compound, symmetry, case, method, remark, defect formation energy [eV]
spinel magnesium indium oxide, -, "neutral V_Mg, 28-atom cell, from the pure elements", DFT-PBEsol, -, 9.03
Al2 As1 Ga3 P4, No. 8, "neutral H_i, 30-atom cell, from the pure elements", DFT-PBE, doubtful: it includes the strain energy of another functional's geometry, 2.03
Pd1 S1 Se1, No. 19, "neutral V_S, 24-atom cell, from the pure elements", DFT-PBE, doubtful: it includes the strain energy of another functional's geometry, 1.23
In3GaTe2Se2, P3m1, "neutral Ga interstitial, 32-atom cell, from the pure elements", revPBE+D3, doubtful: it includes the strain energy of another functional's geometry, 1.34
Ga3 In1 Se2 Te2, No. 156, "neutral Ga_Te (site 1 of 2), 32-atom cell, from the pure elements", r2SCAN+D3(BJ)-ATM, doubtful: it includes the strain energy of another functional's geometry, 2.26
ordered Al0.5Ga0.5P, No. 115, "neutral H_i, 32-atom cell, from the pure elements", DFT (LDA), doubtful: it includes the strain energy of another functional's geometry, 1.53
molybdenum mononitride, No. 194, "neutral V_Mo (site 2 of 2), 32-atom cell, Mo-rich", PET-OMAD-S (machine-learned potential), -, 0.26
ScGaN2, Imma, "neutral N vacancy (next to 3 Ga and 3 Sc), 32-atom cell, from the pure elements", DFT (r2SCAN), -, 2.80
Ge1 O8 Si2 Sn1, No. 35, "neutral V_O (next to 1 Ge, 1 Si and 1 Sn), 24-atom cell, from the pure elements", LAK, doubtful: it includes the strain energy of another functional's geometry, 5.02
Al2B3N5, Cm, "neutral N vacancy (site 5 of 5), 30-atom cell, from the pure elements", PET-OMat-S (machine-learned potential), -, 6.20
C2 V1 Zr1, No. 123, "neutral v_C (next to 4 V and 2 Zr), under +1.5% of biaxial strain in the (001) plane, 32-atom cell, from the pure elements", DFT (r2SCAN), -, -1.32
Al3 As4 Ga2 Sb1, No. 8, "neutral V_As (site 2 of 4), 30-atom cell, from the pure elements", DFT (r2SCAN), doubtful: it includes the strain energy of another functional's geometry, 4.75